DFT (PBE) predicts that rhombohedral PtF3 (#148) has a highest magnetic moment on any atom of 0.94 μB, a magnetization of 0.00 T and a magnetic energy difference ΔE = E_other − EFM (lowest-energy other order) of -8 meV per magnetic atom. Experiment gives it a saturation moment per atom of 0.2 μB (LiSbF6 type, 4.2 K, magnetization vs 1/H).